* clean Cu(111), Cl atom (bonded to Al) of intact adsorbed AlCl3, coverage 1.14 per nm²: RPBE ΔSCF on r²SCAN+rVV10 geometries (remark: not checked against measurements) core-level Cl 2p3/2 binding-energy shift (relative to Cl bonded to Al in gaseous AlCl3, after adding the adsorbate-free surface's work function) -3.27 eV